Simulation summary

* MgCoSi₂O₆ [C2/c, no. 15]: r2SCAN+U formation energy from the elements -2.77 eV atom⁻¹